Simulation summary

r2SCAN+rVV10 predicts that a film of hexagonal Tb(0001) on orthorhombic TaNi$_3$(001) has a work of separation of 3.81 J/m², a shortest distance across of 2.48 Å and a contact potential of -1.66 eV.

r2SCAN+rVV10 predicts that Pmmn CuTe(001) on P21/c As2Se3(010) (remark: this method failed a lab check: work of separation) has a work of separation of 0.27 J/m².

r2SCAN+rVV10 gives a stack of two Sb$_2$TeSe$_2$ monolayers (remark: this method failed a lab check: work of separation) a work of separation of 0.315 J/m².

r2SCAN+rVV10 gives a film of cubic IrP$_3$(110) on tetragonal CuInS$_2$(110) a work of separation of 1.61 J/m², a shortest distance across of 2.26 Å and an interface dipole of -0.66 eV.